We ran hybrid DFT (HSE06) on Ag2SrSiS4 (space group I-42m, #121) and found that its volume is 22.2 Å³/atom. We ran r2SCAN+U on ScMn2LiO4 (space group Cmmm, #65) and found that its volume is 10.6 Å³/atom.